Relaxed structures from a DFT study of NH3 on Se's site in free-standing monolayer 2H-WSe2

They can include metastable forms and reference structures, such as a clean host or a free molecule. Learned potentials proposed many of the starting structures, and made any amorphous part.

A slab (H3NSe71W36, charge +1, net moment 1 μB), relaxed in HSE06:
111
Lattice="19.7233 0 0 -9.8616 17.0809 0 0 0 19" pbc="T T F"
Se -8.139 16.09 7.483
Se 8.157 16.077 7.49
Se 0.041 1.912 7.573
Se 3.271 1.94 7.624
Se 6.574 1.915 7.628
Se 9.871 1.911 7.63
Se 13.168 1.915 7.632
Se 16.461 1.948 7.623
Se -1.63 4.749 7.618
Se 4.94 4.747 7.622
Se 8.227 4.745 7.622
Se 11.517 4.745 7.623
Se 1.657 4.753 7.622
Se 14.804 4.751 7.623
Se -3.273 7.597 7.606
Se 0.012 7.606 7.604
Se 3.297 7.598 7.604
Se 6.582 7.585 7.605
Se 9.872 7.582 7.604
Se 13.163 7.588 7.605
Se -4.911 10.439 7.594
Se 4.933 10.436 7.592
Se 8.223 10.423 7.581
Se 11.524 10.424 7.581
Se -1.629 10.452 7.601
Se 1.654 10.451 7.602
Se -6.544 13.272 7.572
Se -3.269 13.299 7.599
Se 0.013 13.304 7.609
Se 3.293 13.3 7.601
Se 6.562 13.266 7.57
Se 9.877 13.262 7.553
Se -4.913 16.154 7.604
Se -1.63 16.152 7.619
Se 1.657 16.153 7.622
Se 4.936 16.155 7.607
W 9.887 16.951 9.067
W 3.27 0.017 9.244
W -6.564 11.388 9.246
W 6.584 11.384 9.245
W 9.875 11.379 9.231
W -8.202 14.236 9.208
W 8.223 14.212 9.207
W 6.581 0.014 9.279
W 9.874 0.012 9.288
W 13.17 0.014 9.285
W 16.463 0.008 9.254
W -1.57 2.882 9.308
W 1.611 2.873 9.3
W 4.92 2.855 9.292
W 8.222 2.856 9.291
W 11.52 2.856 9.293
W 14.815 2.864 9.298
W -3.276 5.706 9.278
W 0.01 5.715 9.274
W 3.302 5.712 9.278
W 6.583 5.699 9.281
W 9.872 5.697 9.28
W 13.161 5.702 9.281
W -4.92 8.548 9.264
W 4.942 8.547 9.264
W 8.228 8.541 9.26
W 11.517 8.542 9.26
W -1.631 8.555 9.266
W 1.657 8.554 9.266
W -3.276 11.399 9.26
W 0.012 11.401 9.266
W 3.302 11.398 9.26
W -4.926 14.241 9.251
W -1.634 14.248 9.271
W 1.659 14.248 9.273
W 4.952 14.243 9.254
H 18.193 0.994 9.35
N 0.025 2.337 10.68
Se 3.248 1.895 10.939
Se 6.57 1.904 10.95
Se -1.638 4.793 10.95
Se 1.664 4.79 10.942
Se 4.938 4.758 10.947
Se 8.227 4.756 10.948
Se 11.516 4.758 10.948
Se 14.804 4.766 10.95
Se -3.277 7.615 10.931
Se 0.012 7.617 10.932
Se 3.301 7.615 10.933
Se 6.586 7.605 10.931
Se 9.872 7.604 10.929
Se 13.158 7.608 10.932
Se 4.947 10.449 10.92
Se 8.234 10.447 10.908
Se 11.513 10.447 10.909
Se -4.924 10.452 10.919
Se -1.635 10.456 10.926
Se 1.659 10.455 10.926
Se -6.581 13.295 10.899
Se -3.288 13.297 10.923
Se 0.011 13.296 10.932
Se 3.311 13.296 10.924
Se 6.601 13.284 10.901
Se 9.878 13.284 10.872
Se -4.948 16.14 10.913
Se -1.64 16.139 10.942
Se 1.662 16.139 10.944
Se 4.97 16.136 10.926
Se 8.277 16.101 10.878
Se -8.251 16.155 10.864
H 0.012 1.383 11.031
Se 9.87 1.907 10.953
Se 13.168 1.906 10.955
Se 16.471 1.916 10.965
H 0.031 2.913 11.517

A slab (H3NSe71W36, charge +1, net moment 1 μB), relaxed in HSE06:
111
Lattice="19.7233 0 0 -9.8616 17.0809 0 0 0 19" pbc="T T F"
Se 0.033 1.895 7.596
Se 16.392 1.917 7.736
Se 3.384 1.959 7.713
Se -1.645 4.742 7.741
Se 1.667 4.751 7.741
Se 8.142 16.05 7.689
Se 6.611 1.911 7.796
Se 9.871 1.905 7.808
Se 13.138 1.901 7.795
Se 4.964 4.775 7.792
Se 8.236 4.757 7.813
Se 11.51 4.753 7.815
Se 14.786 4.755 7.793
Se -3.29 7.587 7.8
Se 0.002 7.594 7.781
Se 3.295 7.59 7.797
Se 6.586 7.602 7.813
Se 9.869 7.598 7.82
Se 13.149 7.598 7.812
Se -4.937 10.44 7.81
Se -1.65 10.436 7.802
Se 1.638 10.433 7.803
Se 4.924 10.427 7.808
Se 8.217 10.435 7.813
Se 11.505 10.442 7.816
Se -6.586 13.295 7.799
Se -3.293 13.286 7.805
Se -0.008 13.28 7.803
Se 3.271 13.271 7.801
Se 6.553 13.256 7.8
Se 9.854 13.274 7.792
Se -8.235 16.138 7.77
Se -4.906 16.133 7.76
Se -1.638 16.135 7.801
Se 1.629 16.128 7.802
Se 4.884 16.111 7.769
H 1.808 0.998 9.311
H 17.981 0.952 9.271
W 3.347 0.056 9.41
W -1.564 2.827 9.361
W 1.647 2.831 9.366
W 4.961 2.874 9.445
W 14.793 2.852 9.444
W -3.266 5.668 9.444
W 0.008 5.665 9.414
W 3.286 5.68 9.445
W 8.201 14.233 9.445
W 11.482 14.247 9.446
W 6.535 17.044 9.413
W 9.707 17.067 9.374
W 6.573 0.007 9.454
W 9.86 0.006 9.468
W 13.143 -0.001 9.455
W 11.514 2.849 9.472
W 8.234 2.857 9.472
W 6.589 5.706 9.473
W 9.872 5.701 9.481
W 13.158 5.699 9.472
W -4.927 8.537 9.471
W -1.641 8.529 9.456
W 1.643 8.526 9.456
W 4.929 8.533 9.472
W 8.224 8.547 9.481
W 11.511 8.546 9.481
W -6.576 11.402 9.471
W -3.292 11.386 9.467
W -0.007 11.381 9.465
W 3.28 11.377 9.468
W 6.564 11.375 9.472
W 9.855 11.395 9.472
W -1.648 14.237 9.464
W 1.635 14.229 9.465
W 4.916 14.23 9.456
W -4.943 14.258 9.454
N 0.031 1.898 10.391
Se 3.294 1.944 11.102
Se 6.581 1.905 11.121
Se 9.872 1.9 11.135
Se 13.168 1.897 11.122
Se 16.483 1.905 11.076
Se -1.596 4.669 11.079
Se 1.621 4.681 11.08
Se 11.52 4.746 11.138
Se 14.815 4.737 11.117
Se 4.934 4.757 11.119
Se 8.227 4.751 11.14
Se -3.272 7.565 11.117
Se 0.001 7.553 11.102
Se 3.277 7.568 11.121
Se 6.576 7.597 11.14
Se 9.869 7.599 11.145
Se 13.159 7.594 11.139
Se -4.932 10.442 11.131
Se -1.647 10.426 11.125
Se 1.635 10.422 11.125
Se 4.92 10.429 11.136
Se 8.216 10.447 11.14
Se 11.506 10.453 11.136
Se -6.594 13.321 11.118
Se -3.301 13.295 11.12
Se -0.009 13.281 11.127
Se 3.279 13.28 11.126
Se 6.564 13.284 11.118
Se 9.853 13.307 11.119
Se -1.651 16.137 11.124
Se 1.641 16.131 11.125
Se 4.919 16.131 11.114
Se 8.175 16.128 11.132
Se -8.264 16.216 11.051
Se -4.943 16.154 11.118
H 0.026 1.899 11.404

A slab (H3NSe71W36), relaxed in HSE06:
111
Lattice="19.7233 0 0 -9.8616 17.0809 0 0 0 19" pbc="T T F"
Se 0.046 1.924 7.116
Se 16.429 1.91 7.103
Se 4.91 16.12 7.134
Se 8.226 16.12 7.103
Se 6.553 1.901 7.206
Se 9.852 1.899 7.181
Se 13.145 1.903 7.161
Se -1.633 4.721 7.184
Se 4.93 4.744 7.208
Se 8.214 4.745 7.196
Se 11.502 4.746 7.18
Se 14.792 4.747 7.172
Se -3.286 7.582 7.185
Se 0.001 7.561 7.201
Se 3.28 7.571 7.206
Se 6.573 7.587 7.196
Se 9.862 7.591 7.187
Se 13.149 7.591 7.187
Se -4.937 10.434 7.19
Se -1.651 10.426 7.189
Se 1.635 10.42 7.188
Se 4.927 10.43 7.181
Se 8.217 10.435 7.18
Se 11.505 10.439 7.187
Se -6.582 13.29 7.185
Se -3.302 13.285 7.189
Se -0.015 13.276 7.178
Se 3.274 13.272 7.164
Se 6.577 13.279 7.161
Se 9.863 13.284 7.172
Se -4.957 16.148 7.201
Se -1.664 16.133 7.189
Se 1.625 16.128 7.164
Se -8.233 16.153 7.184
Se 3.212 1.945 7.299
Se 1.647 4.656 7.299
W 19.631 0.078 8.746
W 18.101 2.728 8.746
W 16.441 0.003 8.767
W 11.508 2.843 8.835
W 14.809 2.837 8.817
W 9.865 5.694 8.849
W 13.149 5.686 8.841
W 16.43 5.676 8.836
W 8.22 8.543 8.849
W 11.505 8.54 8.848
W 14.795 8.533 8.85
W -3.295 11.383 8.849
W -0.007 11.382 8.844
W 3.283 11.383 8.838
W 6.573 11.392 8.835
W 9.855 11.391 8.841
W 13.143 11.393 8.85
W -1.652 14.231 8.844
W 1.637 14.23 8.828
W 4.927 14.232 8.811
W 11.487 14.237 8.836
W 8.218 14.253 8.817
W -0.006 17.079 8.838
W 3.284 17.078 8.811
W 3.27 0.005 8.876
W 8.219 2.844 8.854
W 4.949 2.875 8.891
W -0.005 5.676 8.875
W 3.321 5.695 8.89
W 6.576 5.695 8.865
W -1.646 8.526 8.852
W 1.635 8.529 8.861
W 4.929 8.543 8.854
W -4.945 14.239 8.853
W -3.302 17.079 8.861
W 1.511 2.77 9.026
Se 6.594 1.892 10.529
Se 9.873 1.892 10.503
Se 13.169 1.887 10.481
Se 16.493 1.853 10.463
Se -1.648 4.642 10.464
Se 8.231 4.744 10.516
Se 11.511 4.735 10.504
Se 14.795 4.723 10.494
Se 1.659 4.797 10.55
Se -3.287 7.567 10.51
Se -0.013 7.584 10.526
Se 3.292 7.612 10.529
Se 6.58 7.603 10.516
Se 9.864 7.593 10.511
Se 13.149 7.583 10.506
Se -4.937 10.435 10.51
Se -1.649 10.432 10.507
Se 1.64 10.441 10.507
Se 8.213 10.448 10.504
Se 11.498 10.442 10.506
Se 4.931 10.451 10.503
Se -6.595 13.297 10.51
Se -3.295 13.283 10.507
Se -0.001 13.285 10.499
Se 3.289 13.292 10.485
Se 6.575 13.308 10.481
Se 9.844 13.298 10.494
Se -4.944 16.124 10.526
Se -1.643 16.127 10.507
Se 1.651 16.13 10.485
Se 4.944 16.14 10.452
Se -8.309 16.178 10.464
Se 8.208 16.204 10.463
Se 3.34 1.885 10.55
Se 4.956 4.76 10.556
N 0.568 2.224 11.117
H 0.46 1.217 11.214
H -0.373 2.602 11.203
H 1.129 2.566 11.897

A slab (H3NSe71W36), relaxed in HSE06:
111
Lattice="19.7233 0 0 -9.8616 17.0809 0 0 0 19" pbc="T T F"
Se 8.096 16.028 7.4
Se 3.277 7.594 7.536
Se 6.573 7.566 7.536
Se 9.871 7.56 7.546
Se 1.617 10.436 7.536
Se 4.906 10.418 7.512
Se 8.211 10.402 7.507
Se 11.513 10.405 7.527
Se 6.526 13.233 7.487
Se 9.86 13.246 7.488
Se -6.573 13.271 7.524
Se -0.03 13.29 7.549
Se 3.248 13.276 7.521
Se -8.191 16.12 7.47
Se 4.881 16.123 7.52
Se 0.018 1.913 7.596
Se 3.239 1.94 7.611
Se 6.552 1.9 7.589
Se 9.861 1.895 7.582
Se 13.178 1.9 7.587
Se 16.521 1.922 7.639
Se -1.63 4.706 7.641
Se 4.931 4.728 7.568
Se 8.223 4.725 7.567
Se 11.522 4.723 7.58
Se 14.817 4.712 7.603
Se 1.64 4.756 7.591
Se -3.287 7.57 7.576
Se -0.015 7.59 7.563
Se 13.16 7.558 7.564
Se -4.935 10.423 7.551
Se -1.663 10.436 7.554
Se -3.307 13.292 7.555
Se -1.67 16.142 7.572
Se 1.618 16.137 7.561
Se -4.962 16.155 7.576
W 9.718 16.929 9.022
W 8.18 14.183 9.127
W 3.236 0.022 9.226
W 6.55 0.001 9.242
W 8.212 2.841 9.241
W 11.516 2.831 9.245
W 3.307 5.724 9.219
W 6.577 5.687 9.219
W 9.866 5.678 9.226
W 13.161 5.674 9.245
W -1.651 8.548 9.228
W 1.637 8.55 9.207
W 4.929 8.539 9.188
W 8.217 8.524 9.19
W 11.507 8.521 9.206
W 14.788 8.533 9.225
W -3.305 11.39 9.214
W -0.018 11.39 9.207
W 3.272 11.38 9.184
W 6.558 11.357 9.164
W 9.852 11.36 9.164
W 13.135 11.382 9.196
W -4.961 14.233 9.21
W -1.666 14.236 9.221
W 1.625 14.226 9.205
W 4.905 14.21 9.169
W 11.488 14.227 9.154
W 6.567 16.993 9.167
W -0.018 17.074 9.235
W 3.276 17.068 9.221
W 14.824 2.819 9.269
W 1.615 2.914 9.309
W 4.909 2.851 9.256
W -3.284 5.695 9.263
W 0.007 5.726 9.256
W -1.519 2.851 9.357
H 18.933 1.085 9.98
N 0.119 2.514 10.819
Se 4.925 10.437 10.842
Se 8.209 10.431 10.834
Se 11.486 10.434 10.849
Se 3.28 13.271 10.849
Se 6.559 13.252 10.816
Se 9.838 13.267 10.801
Se 8.187 16.046 10.813
Se -8.345 16.157 10.792
Se 16.5 1.818 10.905
Se 3.249 1.899 10.921
Se 6.562 1.895 10.907
Se 9.859 1.887 10.9
Se 13.161 1.867 10.906
Se 8.218 4.745 10.891
Se 11.506 4.734 10.899
Se 14.799 4.725 10.921
Se -1.647 4.807 10.94
Se 4.939 4.763 10.895
Se 1.703 4.857 10.91
Se -3.295 7.614 10.9
Se 0.003 7.633 10.896
Se 3.299 7.629 10.868
Se 6.574 7.599 10.86
Se 9.856 7.589 10.868
Se 13.143 7.589 10.887
Se -4.953 10.445 10.872
Se -1.658 10.454 10.878
Se 1.638 10.45 10.861
Se -6.622 13.291 10.851
Se -3.318 13.288 10.876
Se -0.015 13.283 10.873
Se -4.983 16.128 10.88
Se -1.666 16.124 10.895
Se 1.633 16.113 10.881
Se 4.927 16.088 10.851
H 0.158 1.587 11.218
H 0.152 3.16 11.6

A slab (H3NSe71W36, charge -1, net moment 1 μB), relaxed in HSE06:
111
Lattice="19.7233 0 0 -9.8616 17.0809 0 0 0 19" pbc="T T F"
Se 0.002 1.9 7.07
Se 16.417 1.904 7.088
Se -1.644 4.778 7.119
Se -8.191 16.116 7.119
Se 4.921 16.127 7.136
Se 8.214 16.114 7.089
Se 6.545 1.903 7.197
Se 9.848 1.899 7.179
Se 13.138 1.9 7.152
Se 4.928 4.744 7.206
Se 8.208 4.742 7.195
Se 11.496 4.744 7.172
Se 14.784 4.75 7.151
Se -3.289 7.597 7.165
Se 0.01 7.572 7.182
Se 3.276 7.565 7.197
Se 6.566 7.585 7.195
Se 9.854 7.588 7.18
Se 13.144 7.593 7.169
Se -4.932 10.438 7.17
Se -1.644 10.434 7.173
Se 1.641 10.426 7.183
Se 4.925 10.427 7.179
Se 8.212 10.432 7.172
Se 11.504 10.435 7.169
Se -6.571 13.282 7.165
Se -3.291 13.288 7.172
Se -0.006 13.282 7.171
Se 3.279 13.277 7.164
Se 6.57 13.276 7.152
Se 9.861 13.276 7.151
Se -1.657 16.137 7.183
Se 1.632 16.13 7.164
Se -4.943 16.151 7.182
Se 3.173 1.963 7.315
Se 1.642 4.615 7.316
W 0.015 0.022 8.695
W -1.62 2.849 8.695
W 9.86 -0.001 8.835
W 13.151 0 8.809
W 16.452 0.01 8.762
W 11.507 2.843 8.829
W 14.8 2.844 8.794
W -0.028 5.685 8.847
W 9.862 5.693 8.843
W 13.147 5.692 8.824
W 16.432 5.686 8.808
W -4.932 8.54 8.83
W -1.642 8.535 8.832
W 8.217 8.542 8.843
W 11.503 8.54 8.834
W -6.577 11.388 8.83
W -3.29 11.386 8.831
W -0.004 11.386 8.835
W 3.285 11.388 8.835
W 6.571 11.393 8.829
W 9.858 11.388 8.824
W -4.936 14.239 8.832
W -1.647 14.232 8.835
W 1.641 14.234 8.826
W 4.931 14.237 8.809
W 8.219 14.244 8.795
W 11.496 14.235 8.808
W -6.597 17.062 8.846
W 6.562 0.001 8.851
W 8.211 2.838 8.852
W 4.952 2.88 8.885
W 3.326 5.697 8.885
W 6.571 5.693 8.863
W 1.637 8.53 8.851
W 4.919 8.54 8.852
W 1.385 2.698 9.03
Se 16.518 1.898 10.418
Se 4.96 16.15 10.448
Se 8.259 16.205 10.418
Se 3.293 1.881 10.528
Se 6.582 1.887 10.529
Se 9.872 1.894 10.498
Se 13.175 1.894 10.473
Se -1.651 4.685 10.463
Se 8.228 4.742 10.511
Se 11.514 4.739 10.492
Se 14.797 4.728 10.47
Se 1.631 4.759 10.527
Se -3.288 7.574 10.484
Se -0.015 7.582 10.505
Se 3.281 7.605 10.529
Se 6.576 7.603 10.511
Se 9.864 7.594 10.5
Se 13.15 7.587 10.49
Se -4.934 10.437 10.491
Se -1.649 10.434 10.492
Se 1.64 10.442 10.498
Se 11.501 10.443 10.49
Se 4.931 10.451 10.498
Se 8.217 10.45 10.492
Se -6.59 13.294 10.484
Se -3.294 13.284 10.492
Se 0.001 13.287 10.493
Se 3.295 13.296 10.484
Se 6.583 13.311 10.473
Se 9.849 13.299 10.47
Se -4.947 16.125 10.505
Se -1.643 16.128 10.498
Se 1.656 16.134 10.484
Se -8.274 16.156 10.463
Se 4.948 4.755 10.552
N 0.481 2.177 11.171
H 0.383 1.172 11.276
H -0.454 2.568 11.256
H 1.058 2.534 11.93

A slab (H3NSe71W36, charge -1, net moment 1 μB), relaxed in HSE06:
111
Lattice="19.7233 0 0 -9.8616 17.0809 0 0 0 19" pbc="T T F"
Se 6.535 13.25 7.443
Se 9.871 13.258 7.438
Se -8.16 16.114 7.415
Se 8.109 16.05 7.351
Se 0.063 1.885 7.459
Se 6.565 1.904 7.545
Se 9.867 1.902 7.54
Se 13.173 1.91 7.532
Se 4.939 4.732 7.522
Se 8.225 4.732 7.526
Se 11.514 4.732 7.538
Se -3.282 7.586 7.522
Se -0.012 7.584 7.523
Se 3.277 7.594 7.496
Se 6.576 7.575 7.494
Se 9.873 7.571 7.503
Se 13.16 7.575 7.524
Se -4.926 10.431 7.508
Se -1.654 10.439 7.515
Se 1.623 10.441 7.494
Se 4.911 10.427 7.468
Se 8.216 10.415 7.463
Se 11.52 10.418 7.482
Se -6.556 13.276 7.478
Se -3.293 13.297 7.511
Se -0.019 13.297 7.506
Se 3.258 13.288 7.477
Se -1.657 16.147 7.53
Se 1.63 16.148 7.521
Se 4.895 16.146 7.473
Se -4.941 16.159 7.527
Se 3.255 1.949 7.573
Se 16.55 1.976 7.635
Se -1.643 4.693 7.63
Se 1.638 4.746 7.558
Se 14.795 4.737 7.554
W 9.759 16.948 8.956
W 4.931 8.547 9.144
W 8.221 8.537 9.145
W 3.28 11.39 9.139
W 6.564 11.37 9.117
W 9.859 11.375 9.117
W 4.914 14.23 9.123
W 8.197 14.201 9.076
W 11.504 14.231 9.105
W 6.582 17.01 9.117
W 3.258 0.021 9.175
W 6.562 0.005 9.198
W 9.852 0.002 9.192
W 13.15 0.004 9.177
W 8.218 2.845 9.199
W 11.519 2.834 9.203
W 4.933 2.861 9.214
W 14.769 2.864 9.227
W 0.011 5.73 9.219
W 3.319 5.72 9.175
W 6.58 5.694 9.176
W 9.863 5.69 9.183
W 13.149 5.69 9.202
W 16.387 5.732 9.217
W -4.923 8.545 9.182
W -1.646 8.548 9.186
W 11.506 8.538 9.163
W 1.638 8.554 9.165
W -3.296 11.397 9.171
W -0.008 11.398 9.165
W 13.145 11.391 9.151
W -4.946 14.24 9.165
W -1.654 14.241 9.179
W 1.633 14.234 9.162
W -1.332 2.802 9.322
W 1.587 2.878 9.266
H 19.003 1.096 9.945
Se -8.324 16.163 10.738
Se 16.537 1.87 10.821
Se 8.219 4.753 10.847
Se 3.301 7.628 10.821
Se 6.577 7.609 10.814
Se 9.858 7.603 10.824
Se 13.142 7.606 10.841
Se 4.932 10.447 10.796
Se 8.215 10.446 10.787
Se 11.491 10.449 10.803
Se -4.945 10.454 10.828
Se -1.649 10.458 10.832
Se 1.647 10.457 10.817
Se -6.609 13.299 10.805
Se -3.306 13.294 10.832
Se -0.003 13.29 10.83
Se 3.293 13.284 10.803
Se 6.572 13.272 10.764
Se 9.848 13.282 10.753
Se -4.969 16.133 10.837
Se 1.647 16.123 10.834
Se 4.948 16.113 10.803
Se 8.21 16.072 10.751
Se 3.262 1.903 10.867
Se 6.575 1.898 10.867
Se 9.864 1.894 10.859
Se 13.156 1.875 10.878
N 0.174 2.499 10.871
Se 11.499 4.744 10.856
Se -1.662 4.795 10.878
Se 4.946 4.768 10.854
Se 14.779 4.752 10.882
Se 1.708 4.852 10.864
Se -3.29 7.626 10.869
Se 0.007 7.631 10.857
Se -1.654 16.129 10.852
H 0.231 1.573 11.268
H 0.207 3.152 11.649

A slab (H3NSe71W36, charge -2), relaxed in HSE06:
111
Lattice="19.7233 0 0 -9.8616 17.0809 0 0 0 19" pbc="T T F"
Se -0.013 1.89 7.047
Se 16.433 1.921 7.115
Se -1.662 4.81 7.101
Se -8.17 16.083 7.101
Se 8.237 16.117 7.115
Se 6.553 1.897 7.21
Se 9.853 1.901 7.207
Se 13.144 1.902 7.171
Se 4.919 4.738 7.242
Se 8.204 4.739 7.226
Se 11.495 4.745 7.201
Se 14.78 4.757 7.171
Se -3.289 7.608 7.186
Se 0.017 7.581 7.197
Se 3.276 7.573 7.21
Se 6.563 7.582 7.226
Se 9.853 7.586 7.211
Se 13.144 7.596 7.195
Se -4.927 10.44 7.194
Se -1.636 10.442 7.192
Se 1.649 10.435 7.206
Se 4.93 10.429 7.207
Se 8.213 10.428 7.201
Se 11.507 10.432 7.195
Se -6.561 13.275 7.186
Se -3.28 13.29 7.192
Se 0.005 13.288 7.195
Se 3.291 13.284 7.189
Se 6.576 13.278 7.171
Se 9.867 13.268 7.171
Se -1.644 16.138 7.206
Se 1.645 16.135 7.189
Se 4.94 16.137 7.159
Se -4.931 16.152 7.197
Se 3.159 1.968 7.354
Se 1.64 4.598 7.355
W 0.101 0.01 8.693
W -1.584 2.929 8.693
W 13.165 0.006 8.832
W 16.472 0.021 8.777
W 14.801 2.852 8.809
W -3.288 5.694 8.825
W -0.064 5.687 8.849
W 13.148 5.697 8.849
W -1.636 8.544 8.849
W 9.864 11.384 8.849
W -8.218 14.233 8.825
W -4.924 14.238 8.849
W 4.944 14.244 8.832
W 8.227 14.239 8.81
W -6.612 17.028 8.849
W 6.575 0.003 8.871
W 9.872 -0.001 8.86
W 8.21 2.83 8.879
W 11.516 2.842 8.855
W 4.968 2.858 8.903
W 3.315 5.72 8.903
W 6.566 5.689 8.892
W 9.861 5.69 8.872
W -4.93 8.544 8.853
W 1.647 8.539 8.871
W 4.913 8.541 8.879
W 8.215 8.541 8.872
W 11.505 8.54 8.861
W -6.571 11.386 8.853
W -3.282 11.39 8.852
W 0.003 11.392 8.857
W 3.292 11.396 8.86
W 6.576 11.398 8.855
W -1.637 14.234 8.857
W 1.653 14.239 8.851
W 1.27 2.629 9.069
Se 16.552 1.93 10.408
Se 8.304 16.216 10.408
Se 3.264 1.873 10.532
Se 9.878 1.893 10.523
Se 13.189 1.897 10.497
Se -1.65 4.707 10.502
Se 1.611 4.736 10.531
Se 8.223 4.737 10.538
Se 11.517 4.738 10.518
Se 14.802 4.732 10.487
Se -3.281 7.581 10.501
Se -0.012 7.577 10.514
Se 6.57 7.6 10.538
Se 9.864 7.592 10.527
Se 13.155 7.589 10.515
Se -4.926 10.441 10.513
Se -1.641 10.437 10.513
Se 1.645 10.448 10.521
Se 11.506 10.444 10.515
Se 4.935 10.454 10.523
Se 8.219 10.451 10.518
Se -6.58 13.295 10.501
Se -3.287 13.288 10.513
Se 0.01 13.291 10.515
Se 3.307 13.305 10.508
Se 6.594 13.32 10.497
Se 9.856 13.299 10.487
Se -8.254 16.145 10.502
Se -4.949 16.128 10.514
Se -1.635 16.128 10.521
Se 1.671 16.139 10.508
Se 4.984 16.163 10.467
Se 6.583 1.878 10.561
Se 4.928 4.743 10.562
Se 3.275 7.608 10.561
N 0.426 2.145 11.236
H 0.318 1.143 11.348
H -0.487 2.569 11.353
H 1.053 2.496 11.953

A slab (H3NSe71W36, charge -2), relaxed in HSE06:
111
Lattice="19.7233 0 0 -9.8616 17.0809 0 0 0 19" pbc="T T F"
Se -0.018 1.889 7.052
Se 16.428 1.92 7.121
Se -1.666 4.807 7.109
Se -8.176 16.082 7.106
Se 8.231 16.116 7.122
Se 6.55 1.896 7.212
Se 9.85 1.899 7.211
Se 13.14 1.901 7.177
Se 4.915 4.738 7.245
Se 8.2 4.738 7.229
Se 11.491 4.744 7.205
Se 14.776 4.755 7.177
Se -3.293 7.606 7.191
Se 0.013 7.577 7.204
Se 3.272 7.571 7.215
Se 6.559 7.582 7.23
Se 9.849 7.585 7.215
Se 13.14 7.595 7.199
Se -4.931 10.439 7.199
Se -1.64 10.439 7.197
Se 1.645 10.433 7.211
Se 4.925 10.428 7.212
Se 8.209 10.428 7.206
Se 11.503 10.431 7.199
Se -6.566 13.274 7.19
Se -3.284 13.288 7.196
Se 0.002 13.286 7.2
Se 3.287 13.283 7.194
Se 6.572 13.277 7.177
Se 9.862 13.268 7.177
Se -4.935 16.149 7.199
Se -1.647 16.136 7.209
Se 1.641 16.133 7.193
Se 4.935 16.136 7.165
Se 3.153 1.968 7.36
Se 1.636 4.597 7.36
W 0.097 0.01 8.699
W -1.588 2.925 8.701
W 13.16 0.004 8.838
W 16.467 0.02 8.784
W 14.797 2.85 8.816
W 16.431 5.692 8.831
W 4.94 14.243 8.838
W 8.223 14.237 8.815
W 11.501 14.234 8.831
W 6.57 0.002 8.874
W 8.206 2.829 8.881
W 11.512 2.841 8.859
W 4.966 2.857 8.905
W -0.067 5.683 8.856
W 3.311 5.718 8.909
W 6.562 5.688 8.895
W 9.857 5.689 8.876
W 13.143 5.695 8.854
W -1.641 8.542 8.854
W 1.643 8.537 8.877
W 4.909 8.54 8.883
W 8.211 8.54 8.876
W 11.501 8.539 8.865
W 14.789 8.542 8.858
W -3.286 11.388 8.857
W -0.001 11.39 8.862
W 3.288 11.394 8.865
W 6.572 11.397 8.86
W 9.86 11.384 8.854
W 13.148 11.385 8.858
W -4.927 14.237 8.853
W -1.642 14.232 8.861
W 1.648 14.237 8.856
W -6.616 17.025 8.852
W 0.006 17.079 8.864
W 1.26 2.632 9.076
Se 16.548 1.929 10.416
Se 8.298 16.214 10.415
Se 3.26 1.871 10.53
Se 9.873 1.892 10.526
Se 13.184 1.896 10.503
Se -1.656 4.705 10.508
Se 1.609 4.734 10.54
Se 8.219 4.735 10.541
Se 11.512 4.737 10.522
Se 14.796 4.731 10.493
Se -3.286 7.58 10.507
Se -0.016 7.575 10.52
Se 6.567 7.598 10.542
Se 9.86 7.591 10.531
Se 13.15 7.588 10.52
Se -4.931 10.44 10.517
Se -1.645 10.435 10.518
Se 1.64 10.446 10.526
Se 8.215 10.45 10.522
Se 11.502 10.443 10.52
Se 4.931 10.452 10.527
Se -6.584 13.295 10.506
Se -3.291 13.286 10.517
Se 0.006 13.289 10.519
Se 3.302 13.303 10.513
Se 6.589 13.318 10.503
Se 9.852 13.299 10.493
Se -8.26 16.149 10.507
Se -4.952 16.127 10.518
Se -1.639 16.126 10.524
Se 1.665 16.137 10.513
Se 4.979 16.161 10.474
Se 6.579 1.877 10.564
Se 4.925 4.741 10.566
Se 3.271 7.607 10.566
N 0.408 2.16 11.246
H 0.088 1.199 11.285
H -0.381 2.759 11.46
H 1.13 2.298 11.948
